Calculated properties

compound	system	method	remark	result
elementary step AlI3* → AlI2* + I* on the Al termination of Al3Ta(110) at 8.6 nm⁻² Cl precoverage	periodic surface cell of 1.4 square nanometres	optB88-vdW//rev-vdW-DF2	the same calculation in rev-vdW-DF2 missed its lab check on clean surfaces' barriers; the layer has a lower arrangement that the search missed; the surface itself rearranges; counts from the reactant's rearranged layer; may include a further rebuilding of the surface	apparent activation barrier, referenced to the gas-phase reactant 0.24 eV
amorphous Ga-Zn-O with Ga:Zn = 1:1	O atom (neighbours Ga at 1.93 Å (which has 5 O), Ga at 1.95 Å (4 O), Zn at 2.01 Å (4 O), Zn at 2.22 Å (4 O); 2.64 Å from the defect) at an O vacancy (charge 0; the missing O was bonded to 1 Ga and 3 Zn; nearest metals Zn at 1.4 Å, Zn at 1.8 Å, Zn at 2.1 Å, Ga at 2.2 Å and Ga at 3.5 Å), smeared by 1 eV, energy axis anchored to the peak position measured for ZnO	r²SCAN with a full core hole	such values missed their lab check; a learned potential made the glass	O K-edge absorption threshold (taken at a cross-section of 0.25 Mb) 532.15 eV; O K-edge XAS centroid (528–548 eV) 539.08 eV; position of the 1st of 3 absorption peaks at the O K edge 534.0 eV; O K-edge NEXAFS peak energy (2nd peak out of 3) 539.8 eV; photon energy at the 3rd of 3 O K-edge absorption maxima 542.7 eV
O interstitial near the amorphous HfO2/amorphous SiO2 interface	3.4 Å deep in the amorphous HfO2 measured from interface #2, number of bonds: 2 to O for charge +2 e, 4 to Hf for charge -2 e	TASK	one site in one model; includes a wider rearrangement of the stack; the defect moves or rebonds away from this site; the same calculation in HSE06 missed its lab check	Fermi level above the amorphous HfO2 VBM at which charge states 0 and -2 have equal formation energy 1.30 eV
monoclinic hafnia	Mg–W complex (Mg(Hf)–W(Hf)), charge -1, spin 1/2, about C1 symmetry, nucleus: W with 7 O at 1.86 to 2.22 Å, part of the defect and with the most spin	PBEsol on HSE06 geometries	transition-metal guests' couplings missed their lab check; the orbital term is left out, and may be large; the isotropic part lacks core polarization	axial part b of the tungsten-183 hyperfine interaction (A∥ = a_iso + 2b) -31.1 MHz
bare, unpassivated (101) surface of the anatase polymorph of TiO2	N atom (bonded to H and 2 C; donating an H bond to O) of intact adsorbed pyrrole, areal coverage of 0.86 per square nanometer	HSE06 ΔSCF on r²SCAN+rVV10 geometries	not checked against measurements	core-level N 1s binding-energy shift (relative to N bonded to H and 2 C in gaseous pyrrole) -0.70 eV
vitreous Zn2SiO4	reaction Si-O + H2 → Si-H + H-O of one molecule with one Si-O bond, avg. over 3 typical bond sites	r²SCAN on r²SCAN+rVV10 geometries	barely checked against measurements; a learned potential made the glass; probably about 0.2 eV too low, to judge by coupled cluster on molecules; the search is unsure in glasses with a metal; reducing the cations instead may be far more favourable; many such bonds gave no path; at some sites the attacked bond doesn't fully break; a higher saddle may lie on the way; at some sites a higher saddle may lie on the way	transition-state energy relative to the gas-phase molecule and pristine glass 2.12 eV; Ea (from the molecule's lowest state next to the bond) 2.00 eV
pristine monoclinic ZrO2(-111)	surface O atom (bonded to 2 Zr, and to S of the adsorbate; 0.2 Å above the adsorbate-free surface's top heavy atom) beside reacted SOCl2 (split into ClOS (on O and Zr) and Cl (on Zr)), areal coverage of 0.75 per square nanometer	HSE06 ΔSCF on r²SCAN+rVV10 geometries	its lab check passed, but had no case like this; other products may be lower	EB(O 1s) (adsorbate-free surface E_vac = 0, calibrated to one experimental line) 537.84 eV; EB(O 1s) − EB(substrate O 1s) 2.67 eV
amorphous Al2O3 with 7.2 OH per nm²	band of the bend of OH bonded to two Al (the highest in wavenumber of 4 such; one mode per cell) at the reacting site after the step O-H* + HfCl4 → O-HfCl3* + HCl, 1.1 nm² cell	rev-vdW-DF2	such values missed their lab check in r2SCAN+rVV10; one small patch, and a learned potential made the glass; other bonds also changed, which the equation doesn't show; the product may have lower forms	harmonic vibrational wavenumber ν̃ 1304 cm⁻¹